Calculated properties

largely disordered Sr3V electrode on HfO2, with 2 interfacial O atoms per nm² | r²SCAN (remark: a learned potential made the glass) | vacuum work function of the separated metal slab: 2.795 eV | work of separation W_sep without relaxation: 2.914 J m-2
largely disordered Ti3Ni electrode on ZrO2 | r²SCAN (remark: a learned potential made the glass) | vacuum work function of the separated metal slab: 3.532 eV | work of separation W_sep without relaxation: 4.471 J m-2
crystalline Ti3NbN4 electrode on Al2O3, with 7 interfacial O atoms per nm² | r²SCAN (remark: a learned potential made the glass) | vacuum work function of the separated metal slab: 6.096 eV
largely disordered Ba3Zr electrode on ZrO2, with 2 interfacial O atoms per nm² | r²SCAN (remark: a learned potential made the glass) | vacuum work function of the separated metal slab: 2.467 eV | work of separation W_sep without relaxation: 3.517 J m-2
Mo3Rh electrode on ZrO2 | r²SCAN (remark: a learned potential made the glass) | vacuum work function of the separated metal slab: 4.214 eV | work of separation W_sep without relaxation: 2.735 J m-2
crystalline Zr3NbN4 on amorphous ZrO2 | r²SCAN (remark: a learned potential made the glass) | vacuum work function of the separated metal slab: 2.451 eV | work of separation W_sep without relaxation: 2.368 J m-2
crystalline Be electrode on HfO2, with 7 interfacial O atoms per nm² | r²SCAN (remark: a learned potential made the glass) | vacuum work function of the separated metal slab: 3.814 eV | work of separation W_sep without relaxation: 3.643 J m-2
CoTl electrode on HfO2 | r²SCAN (remark: a learned potential made the glass) | vacuum work function of the separated metal slab: 3.653 eV | work of separation W_sep without relaxation: 0.327 J m-2